DFT results

## vanadium iron platinum nitride (V2FePtN) (space group P4/mmm)
r²SCAN results
C11: 432 GPa
C12: 120 GPa
C13: 110 GPa
C33: 348 GPa
C44: 118 GPa
C66: 115 GPa